Calculated properties

| Compound | Symmetry | Theory | Remark | top zone-centre optical mode [cm-1] |
|---|---|---|---|---|
| Ti5WRu4 | P4/mmm | MACE-MPA-0 (machine-learned potential) | without LO-TO splitting | 338 |
| monoclinic Au2Ag2Pt | Cm | PET-OMAD-S (machine-learned potential) | without LO-TO splitting | 162 |
| monoclinic C3H6N8O | P21/c | rVV10 | without LO-TO splitting | 3274 |
| tetragonal GaFeV | I4mm | PBEsol | without LO-TO splitting | 362 |
| tetragonal ZnSc2GdN | P4/mmm | MACE-MPA-0 (machine-learned potential) | without LO-TO splitting | 385 |
| cubic AuAgTa6 | Pm-3 | PET-MAD-S 1.6 (machine-learned potential) | without LO-TO splitting | 237 |
| Sr2Cd3ZnGa4 | P-4m2 | PBEsol | without LO-TO splitting | 191 |
| rhombohedral SnIn2Cu4Ca | R-3m | PET-OMat-S (machine-learned potential) | without LO-TO splitting | 206 |